Simulation summary

the gas-phase dissociative electron attachment e⁻ + InH2(SMe) → InH(SMe) + H⁻ by CCSD(T)//ωB97X-D3(BJ) (remark: not checked against measurements) → thermochemical threshold at 0 K 2.27 eV
ditantalum silicide [I4/mcm], Si_Ta-V_Ta pair by r²SCAN (remark: not checked against measurements; a lower path may exist) → ΔVm (c axis) 0.7 Å^3, harmonic TST attempt frequency (Vineyard) for hops along c 26 THz, magnitude of the imaginary frequency at the saddle point along c 2.2 THz